Simulation summary

| compound | system | method | remark | result |
|---|---|---|---|---|
| amorphous In-Ga oxide (In:Ga = 2:1) | O atom (bonded to 2 In and 1 Ga; 3.19 Å from the defect) at interstitial H (charge -1; as H on metal; nearest metals In at 1.9 Å, In at 1.9 Å, Ga at 2.6 Å, In at 3.2 Å and Ga at 3.3 Å) | LAK on r2SCAN geometries | such values missed their lab check; a learned potential made the glass; usually not the lowest form at this charge; includes a lasting rearrangement of the glass | ¹⁷O quadrupolar coupling constant C_Q 3.38 MHz |
| amorphous In-Ga oxide (In:Ga = 1:2) | O atom (bonded to 2 In and 1 Ga; 3.76 Å from the defect) (the higher in coupling of 2 such) at interstitial H (charge +1; as a hydroxyl; nearest metals Ga at 2.2 Å, Ga at 2.4 Å, Ga at 2.5 Å, In at 2.9 Å and Ga at 3.3 Å) | LAK on r2SCAN geometries | such values missed their lab check; a learned potential made the glass | ¹⁷O quadrupolar coupling constant C_Q 5.52 MHz |
| non-crystalline Ga2O3 | O atom (bonded to 3 Ga; 2.83 Å from the defect) at an O vacancy holding one H (charge +1; as H on metal; the missing O was bonded to 3 Ga; nearest metals Ga at 1.8 Å, Ga at 2.1 Å, Ga at 2.4 Å, Ga at 3.2 Å and Ga at 3.5 Å) | HSE06 on r2SCAN geometries | such values missed their lab check; a learned potential made the glass | ¹⁷O quadrupolar coupling constant C_Q 4.37 MHz |
| amorphous In-Ga-Zn oxide (In:Ga:Zn = 5:1:6) | O atom (bonded to 2 In and 1 Ga; 3.45 Å from the defect) at interstitial H (charge -1; as a hydroxyl; nearest metals Zn at 2.6 Å, In at 2.7 Å, Ga at 2.8 Å, Zn at 2.8 Å and In at 2.8 Å) | DFT-r2SCAN | such values missed their lab check; a learned potential made the glass; it may ionize in a larger cell; metals trap two of the electrons, and in HSE06 such forms are almost never as stable as charge +1 | ¹⁷O quadrupolar coupling constant C_Q 6.59 MHz; asymmetry parameter η of the electric field gradient tensor 0.26 |
| amorphous In-Ga-Zn oxide (In:Ga:Zn = 2:3:1) | O atom (bonded to 2 In and 1 Ga; to 2 In and 2 Ga without the defect; 1.95 Å from the defect) at an O vacancy (charge +2; the missing O was bonded to 1 In and 2 Ga; nearest metals In at 2.0 Å, Ga at 2.3 Å, Ga at 2.5 Å, Ga at 3.5 Å and Ga at 3.7 Å) | DFT-r2SCAN | such values missed their lab check; a learned potential made the glass; includes a lasting rearrangement of the glass | ¹⁷O quadrupolar coupling constant C_Q 6.12 MHz; asymmetry parameter η of the electric field gradient tensor 0.23 |
| amorphous Ga-Zn oxide (Ga:Zn = 1:1) | O atom (bonded to 1 Ga and 2 Zn; 2.36 Å from the defect) at interstitial H (charge -1; as a hydroxyl; nearest metals Zn at 2.4 Å, Zn at 2.4 Å, Zn at 2.6 Å, Zn at 2.7 Å and Zn at 3.2 Å) | LAK on r2SCAN geometries | such values missed their lab check; a learned potential made the glass; metals trap two of the electrons; includes a lasting rearrangement of the glass | ¹⁷O quadrupolar coupling constant C_Q 4.15 MHz |
| amorphous In-Ga-Zn-O (In:Ga:Zn = 1:2:1) | O atom (bonded to 2 Ga and 1 Zn; 2.85 Å from the defect) at an O vacancy holding two H (charge +2; as one H on metal and a hydroxyl; the missing O was bonded to 1 In, 1 Ga and 1 Zn; nearest metals Zn at 1.9 Å, Ga at 2.1 Å, In at 2.9 Å, Ga at 3.3 Å and Ga at 3.3 Å) | DFT-r2SCAN | such values missed their lab check; a learned potential made the glass | ¹⁷O quadrupolar coupling constant C_Q 4.82 MHz; asymmetry parameter η of the electric field gradient tensor 0.73 |
| amorphous ternary oxide containing gallium and zinc in a mole ratio of 5 to 1 | O atom (bonded to 3 Ga at 1.84 to 1.92 Å), defect-free, quenched sample 4 | DFT-r2SCAN | such values missed their lab check; a learned potential made the glass | ¹⁷O quadrupolar coupling constant C_Q 6.25 MHz; asymmetry parameter η of the electric field gradient tensor 0.22 |
| amorphous In-Zn oxide (In:Zn = 1:2) | O atom (bonded to 2 In and 2 Zn at 1.96 to 2.24 Å), defect-free, quenched sample 3 | DFT-r2SCAN | such values missed their lab check; a learned potential made the glass | ¹⁷O quadrupolar coupling constant C_Q 2.74 MHz; asymmetry parameter η of the electric field gradient tensor 0.87 |
| amorphous ternary oxide containing indium and zinc in a mole ratio of 2 to 1 | O atom (bonded to 3 In at 2.06 to 2.15 Å), defect-free, quenched sample 7 | DFT-r2SCAN | such values missed their lab check; a learned potential made the glass | ¹⁷O quadrupolar coupling constant C_Q 4.01 MHz; asymmetry parameter η of the electric field gradient tensor 0.27 |
| amorphous In-Ga-Zn oxide (In:Ga:Zn = 3:1:2) | O atom (bonded to 3 In and 1 Zn; 3.83 Å from the defect) at an O vacancy holding one H (charge -1; as H on metal; the missing O was bonded to 1 In and 2 Zn; nearest metals Zn at 1.8 Å, Zn at 2.0 Å, In at 2.1 Å, In at 3.3 Å and Ga at 3.4 Å) | HSE06 on r2SCAN geometries | such values missed their lab check; a learned potential made the glass; it may ionize in a larger cell; metals trap two of the electrons, and in HSE06 such forms are almost never as stable as charge +1 | ¹⁷O quadrupolar coupling constant C_Q -2.80 MHz |
| amorphous ternary oxide containing indium and zinc in a mole ratio of 1 to 5 | O atom (bonded to 2 In and 2 Zn; 3.15 Å from the defect) at an O vacancy (charge 0; the missing O was bonded to 4 Zn; nearest metals Zn at 1.6 Å, Zn at 1.8 Å, Zn at 1.8 Å, Zn at 2.2 Å and Zn at 2.7 Å) | LAK on r2SCAN geometries | such values missed their lab check; a learned potential made the glass; it may ionize in a larger cell | ¹⁷O quadrupolar coupling constant C_Q -2.57 MHz |
| amorphous ternary oxide containing indium and zinc in a mole ratio of 5 to 1 | O atom (bonded to 4 In; 3.10 Å from the defect) at interstitial H (charge -1; as a hydroxyl; nearest metals Zn at 2.2 Å, In at 2.3 Å, In at 2.6 Å, In at 2.8 Å and In at 3.4 Å) | HSE06 on r2SCAN geometries | such values missed their lab check; a learned potential made the glass; it may ionize in a larger cell; metals trap two of the electrons, and in HSE06 such forms are almost never as stable as charge +1 | ¹⁷O quadrupolar coupling constant C_Q 2.06 MHz |
| amorphous ternary oxide containing indium and zinc in a mole ratio of 1 to 1 | O atom (bonded to 1 In and 3 Zn; 3.28 Å from the defect) at interstitial H (charge -1; as H on metal; nearest metals Zn at 1.7 Å, Zn at 1.7 Å, Zn at 2.1 Å, In at 3.4 Å and Zn at 3.5 Å) | LAK on r2SCAN geometries | such values missed their lab check; a learned potential made the glass; usually not the lowest form at this charge; includes a lasting rearrangement of the glass | ¹⁷O quadrupolar coupling constant C_Q 2.86 MHz |
| amorphous ternary oxide containing gallium and zinc in a mole ratio of 1 to 5 | O atom (bonded to 4 Zn; 3.05 Å from the defect) at an O vacancy holding one H (charge +1; as H on metal; the missing O was bonded to 1 Ga and 3 Zn; nearest metals Zn at 1.9 Å, Ga at 2.0 Å, Zn at 2.0 Å, Zn at 2.4 Å and Zn at 3.1 Å) | LAK on r2SCAN geometries | such values missed their lab check; a learned potential made the glass | ¹⁷O quadrupolar coupling constant C_Q -1.74 MHz |
| amorphous In-Ga-Zn oxide (In:Ga:Zn = 1:1:2) | O atom (bonded to 1 Ga and 2 Zn at 1.81 to 1.94 Å), defect-free, quenched sample 7 | DFT-r2SCAN | such values missed their lab check; a learned potential made the glass | ¹⁷O quadrupolar coupling constant C_Q 4.83 MHz; asymmetry parameter η of the electric field gradient tensor 0.43 |